First-principles data

- S4 Ta1 W1 [#187], under uniaxial strain of +1.6% in the [11-20] direction: PBE+D3(BJ) density of states within about 0.2 eV of the Fermi level 0.389 states/eV per atom, energy relative to the unstrained cell 2.736 meV/atom, uniaxial stress, positive in tension 3.136 GPa